At the DD-r2SCAN level, a defect pair of substitutional Ga on the Zn site and substitutional Ag on the Zn site in wurtzite zinc(II) oxide (in its lowest form at each charge) (remark: not checked against measurements) shows a relaxation volume at charge +1, Fermi level at the top of the valence band of 6.9 Å3, a relaxation volume for q = +1, E_F at the CBM of 9.4 Å3, a ∂E^f/∂ε_biax, (001) plane, tensile ε > 0, q = +1, E_F = VBM of -142 meV/%, a strain derivative of the defect formation energy for uniaxial stress along [100] (tensile strain positive), charge state +1, E_F at the VBM, minimum over defect orientations of -66 meV/% and an upper limit over orientations of the formation energy vs. tensile strain slope, uniaxial stress along [100], charge +1, Fermi energy at the valence band edge of -21 meV/%.